{"formula": "tetragonal (P42/nmc) HfO₂ with Zr on 50% of the cation sites, the dopants occupying adjacent cation planes in turn, normal to the c axis of the polar phase", "case": "Hf₁₆Zr₁₆O₆₄ supercell, zero stress", "xc": "r2SCAN+rVV10", "short lattice constant of the pseudocubic cell [Å]": 5.064, "intermediate axis length of the pseudocubic unit cell [Å]": 5.064, "longest pseudocubic lattice parameter [Å]": 5.188}
{"formula": "peroxide state of self-trapped holes (charge +2) in amorphous In-Zn oxide with cation ratio In:Zn = 5:1", "case": "on atoms within a few Å of an O site at the top of the valence band, originally bonded to Zn at 1.97 Å, Zn at 1.99 Å, In at 2.11 Å, In at 2.28 Å, Fermi level at the conduction band minimum, against the perfect film", "xc": "DD-PBE0", "remark": "a learned potential made the glass; not checked against measurements, and a related check on crystals missed; one site in one model", "E_form, charge state +2 [eV]": 2.44}
{"formula": "w-Al₀.₆₇Sc₀.₃₃N(0001) capacitor (Pt(111) electrodes, shorted, V = 0)", "case": "8 cation planes thick, ordered alloy with zigzag chains of the rarer cation, fcc Pt strained to fit the film, abrupt single-domain model, with Si in place of all the outermost cations at its top interface, polarized away from the top interface, planes counted from the interface that the polarization points away from", "xc": "r2SCAN+rVV10", "remark": "not checked against measurements", "local density of states at the Fermi energy in cation plane 7 [per eV per cation]": 0.0095, "local density of states at the Fermi energy in cation plane 8 [per eV per cation]": 0.017}
{"formula": "nickel monosilicide", "sg": "Pnma", "case": "freestanding nanowire (growth direction [100], diameter 0.64 nm), 14 atoms per unit cell, composition Ni₇Si₇", "xc": "RPBE on rescaled r2SCAN geometries", "remark": "not checked against measurements; partly reconstructed from the ideal cut", "energy per atom relative to the bulk crystal at 0 K [eV per atom]": 0.728, "excess energy per unit nominal surface area at 0 K [J m-2]": 1.53}
{"formula": "CH₃C(CH₂)CH₃* → CH₃C(CH₂)CH₂* + H* on the Si-terminated tetragonal MoSi₂(112) surface", "xc": "optB88-vdW//rev-vdW-DF2", "remark": "the same calculation in rev-vdW-DF2 missed its lab check", "Ea from the adsorbed reactant [eV]": 0.70, "ETS − E(gas-phase reactant) [eV]": -0.49}
{"formula": "CCHC adsorbed on Si-terminated TiSi(210) (axes b < c < a)", "xc": "rev-vdW-DF2", "remark": "this method missed its lab check", "formation energy ΔEf with respect to gaseous CH₄ and H₂ [eV]": 4.06}
{"formula": "amorphous SiO₂ bearing 4.1 OH per nm², with adsorbed CF₃", "case": "intact molecule, surface coverage 0.69 nm^-2", "xc": "HSE06-D3//r2SCAN+rVV10", "remark": "the same calculation in r2SCAN+rVV10 missed its lab check; one small patch, and a learned potential made the glass; the surface is metastable, as it has a lower form; at best metastable, as a reacted form is lower in r2SCAN+rVV10", "adsorption energy, negative when adsorption is favourable [eV]": -0.28}
{"formula": "(O₂)_i in a-GaZnO (Ga:Zn = 1:2)", "case": "cavity-adjacent site, triplet η¹-O₂ when q = 0, terminal O not metal-coordinated, bound O at r(Zn–O) = 2.48 Å, EC − EF = 0, relative to O₂(g)", "xc": "DD-PBE0", "remark": "a learned potential made the glass; not checked against measurements, and a related check on crystals missed; without dispersion; one site in one model; includes a lasting rearrangement of the glass", "E_form, charge state 0 [eV]": 0.30, "E_form, charge state -2 [eV]": -2.13}
{"formula": "glassy InGaZnO₄", "case": "Ga atom (with a share of the trapped electrons; neighbours O at 1.90, 1.92 and 1.94 Å; nearest metal Zn at 2.59 Å; 3.98 Å from the defect) at an O vacancy holding one H (charge -1; as H on metal; the missing O was bonded to 1 In, 2 Ga and 1 Zn; nearest metals Ga at 1.8 Å, Ga at 2.1 Å, In at 2.3 Å, Zn at 2.4 Å and In at 3.7 Å)", "xc": "LAK ΔSCF on r2SCAN geometries", "remark": "not checked against measurements; a learned potential made the glass; metals trap two of the electrons, and in HSE06 such forms are almost never as stable as charge +1; without the cell's charged background, about 0.2 eV higher per unit of positive charge", "ΔBE(Ga 2p) relative to the Ga mean in the defect-free film [eV]": -0.52}
{"formula": "attack of H₃PO₄(aq) that breaks the Si–N bond of Si(NH₂)F₂-NHSiH₃ (a cluster representing silicon nitride)", "case": "microsolvated by 3 extra waters, 1 mol/L etchant, associative route", "xc": "ωB97M-V/SMD//B3LYP-D4", "remark": "this method missed its lab check; the vibrations don't confirm a saddle", "relative electronic energy of TS1 (Si–O bond forming, separated reactants = 0) [kJ mol⁻¹]": -34.0}
{"formula": "the aqueous conversion of [Ce(C2O4)2(H2O)4]⁻ (dodecahedral, doublet, ligand bound by 4 carboxyl O) to [Ce(C2O4)2(H2O)3]⁻ (capped octahedral, doublet, ligand bound by 4 carboxyl O)", "case": "balanced by liquid water; ligand, in any protonation state: oxalate", "xc": "PBE0-D3(BJ)/SMD//B3LYP-D4 with no outer waters", "remark": "not checked against measurements", "ΔG°(25 °C) [kJ mol⁻¹]": -3.4}
{"formula": "hydrogenated amorphous SiCN with 39 atomic percent hydrogen (simulated as Si₃₆N₂₂C₂₈H₅₄)", "case": "one He atom, at rest in the lowest-energy site of one cell, centered 2.45 Å from the nearest atom of the pristine glass, shortest contact He–H 2.53 Å", "xc": "r2SCAN+rVV10", "remark": "the glass is a bond-switching model", "net charge on the He atom by Bader partitioning [e]": -0.01, "Δr_max of the host atoms [Å]": 0.11, "glass-network distortion energy ΔE_dist [eV]": 0.00}
{"formula": "Ti₈C₅", "sg": "R-3m", "case": "after r2SCAN structural relaxation", "xc": "LAK", "ballistic conductance per unit area across the (0001) plane [×10¹⁵ S/m²]": 0.223, "ballistic conductance per unit area across the (10-10) plane [×10¹⁵ S/m²]": 0.244, "ballistic conductance per unit area across the (11-20) plane [×10¹⁵ S/m²]": 0.237, "ballistic conductance per unit area across the (10-11) plane [×10¹⁵ S/m²]": 0.245}
{"formula": "ion-pair production in the gas phase (e + VOCl₃ → VOCl₂⁺ + Cl⁻ + e)", "xc": "B2GP-PLYP-D3(BJ)//ωB97X-D3(BJ)", "remark": "not checked against measurements", "0 K thermochemical threshold energy [eV]": 9.53}
{"formula": "monoclinic gallium sesquioxide", "case": "Cu_{Ga}, charge -1, spin 1/2, on the Ga site with 6 O at a mean 2.00 Å, about C1 symmetry, nucleus: O with 3 Ga at 1.83 to 2.01 Å and 1 Cu at 2.25 Å, 2.25 Å from the atom with the most spin", "xc": "HSE06 hybrid DFT", "l = 1 component of the spin population in the atom's PAW sphere [electrons]": 0.010}
{"formula": "non-crystalline In-Ga oxide of metal composition In:Ga = 1:1", "case": "In atom (bonded to 6 O; 3.73 Å from the defect) at an O vacancy holding two H (charge 0; as two H on metals; the missing O was bonded to 2 In and 1 Ga; nearest metals Ga at 1.9 Å, In at 2.1 Å, In at 2.2 Å, Ga at 3.6 Å and In at 3.7 Å)", "xc": "HSE06 on r2SCAN geometries", "remark": "such values missed their lab check, which had only other elements; a learned potential made the glass", "indium-115 quadrupolar coupling C_Q [MHz]": -170}